DFT results

When Ba2LaAsO6 [Fm-3m] is calculated with MS2 (remark: doubtful), the directionally averaged hole effective mass (harmonic mean) is 1.733 m_0.
We ran r2SCAN meta-GGA on half-Heusler yttrium platinum antimonide and found that its directionally averaged hole effective mass (harmonic mean) is 0.093 m_0.
We ran GGA-PBEsol on RbCdIrI₄Cl₂ [C2, No. 5] (remark: doubtful) and found that its directionally averaged hole effective mass (harmonic mean) is 1.605 m_0.
When ordered Mg₀.₇₅Cd₀.₂₅O [Pmm2, No. 25] is calculated with r2SCAN meta-GGA, the directionally averaged hole effective mass (harmonic mean) is 0.997 m_0.